Li2NaTaS4 (P-42m), +1.5% biaxial strain in the (001) plane by PBEsol => volume 32 Å³ per atom
ordered WS1.25Se0.75 (P3m1), at 1.5 GPa by HSE06+D3(BJ) => lowest optical phonon at the zone centre (negative if imaginary) 25.56 cm⁻¹
strontium nitride fluoride (Fd-3m) by HSE06 => bulk modulus 60 GPa
Pd5CuTi2 (I4/mmm), (001)-plane biaxial strain: -1.2% by r2SCAN (remark: doubtful: two programs disagree under PBEsol) => density of states within about 0.2 eV of the Fermi level 0.676 states/eV per atom